formula & symmetry & theory & remark & energy gain of the FM state over the most stable alternative spin configuration [meV per magnetic atom] \\
\hline
LaNiInRuO6 & P-1 & r2SCAN+U & - & -14 \\
FeHg2AgTe4 & I-42m & r2SCAN+rVV10 & - & -110 \\
FeBSe3 & C2/m & r2SCAN+rVV10 & - & -5 \\
CoMg2Se3 & Cm & r2SCAN+rVV10 & - & -165 \\
Co2GeAs & P-6m2 & r2SCAN & the magnetic order is undecided & -1.1 \\
MnBe6Al2 & Imm2 & r2SCAN & - & -222 \\
Fe2NbLiP2 & Pmma & r2SCAN & - & -18 \\
TcCCl7 & P-1 & r2SCAN+rVV10 & - & -4 \\
SrMn2Co2GaAl2As & P4mm & r2SCAN & - & -96 \\
NiLa2SrTe5 & P21/m & r2SCAN & - & 46 \\
Al2Fe & P4/mmm & r2SCAN & - & -80.8 \\
Hf2FeCuO6 & P-1 & r2SCAN+U & - & -6 \\